Computed values

amorphous In-Zn oxide (In:Zn = 2:1), defect-free, quenched sample 2 by HSE06 ΔSCF on r2SCAN geometries (remark: such values missed their lab check; a learned potential made the glass) => shift in mean XPS binding energy difference (O 1s − In 3d), referenced to crystalline In2O3 -0.15 eV, shift in mean XPS binding energy difference (O 1s − Zn 2p), referenced to crystalline ZnO -0.46 eV
amorphous InGaZnO4 of low density (4.75 g/cm³), defect-free, quenched sample 2 by LAK ΔSCF on r2SCAN geometries (remark: such values missed their lab check; a learned potential made the glass) => shift in mean XPS binding energy difference (O 1s − In 3d), referenced to crystalline In2O3 0.22 eV, Δ[E_B(O 1s) − E_B(Ga 2p)] (mean binding energies, relative to crystalline β-Ga2O3) -0.25 eV, shift in mean XPS binding energy difference (O 1s − Zn 2p), referenced to crystalline ZnO -0.22 eV
amorphous multicomponent oxide with In, Ga and Zn cations in a mole ratio of 4:2:3, melt-quench model no. 1, without defects by HSE06 ΔSCF on r2SCAN geometries (remark: such values missed their lab check; a learned potential made the glass) => shift in mean XPS binding energy difference (O 1s − In 3d), referenced to crystalline In2O3 -0.04 eV, Δ[E_B(O 1s) − E_B(Ga 2p)] (mean binding energies, relative to crystalline β-Ga2O3) -0.38 eV, shift in mean XPS binding energy difference (O 1s − Zn 2p), referenced to crystalline ZnO -0.25 eV
amorphous multicomponent oxide with In, Ga and Zn cations in a mole ratio of 3:1:2, melt-quench model no. 6, without defects by HSE06 ΔSCF on r2SCAN geometries (remark: such values missed their lab check; a learned potential made the glass) => shift in mean XPS binding energy difference (O 1s − In 3d), referenced to crystalline In2O3 -0.08 eV, Δ[E_B(O 1s) − E_B(Ga 2p)] (mean binding energies, relative to crystalline β-Ga2O3) -0.36 eV, shift in mean XPS binding energy difference (O 1s − Zn 2p), referenced to crystalline ZnO -0.35 eV
amorphous multicomponent oxide with In, Ga and Zn cations in a mole ratio of 2:1:2, melt-quench model no. 2, without defects by r2SCAN ΔSCF (remark: such values missed their lab check; a learned potential made the glass) => shift in mean XPS binding energy difference (O 1s − In 3d), referenced to crystalline In2O3 0.01 eV, Δ[E_B(O 1s) − E_B(Ga 2p)] (mean binding energies, relative to crystalline β-Ga2O3) -0.35 eV, shift in mean XPS binding energy difference (O 1s − Zn 2p), referenced to crystalline ZnO -0.42 eV